Calculated properties

formula	space group	method	second-order elastic constant C33 [GPa]	second-order elastic constant C44 [GPa]	Poisson's ratio (Voigt–Reuss–Hill average)	speed of sound (longitudinal, polycrystalline) [km/s]	polycrystalline transverse sound velocity [km/s]	θD from elastic constants [K]
LaLuCu2O4	P-3m1	PBEsol	249.5	10.67	0.392	4.892	2.065	275.3
Cr3N2	R-3c	PBEsol	530.6	159.4	0.297	8.823	4.738	762.3
Nb3Mo3GaGe	R3	PBEsol	340.6	123.0	0.285	6.229	3.414	452.6
La2RhNiB2N2	P-4m2	r2SCAN	273.5	72.16	0.303	5.984	3.180	444.6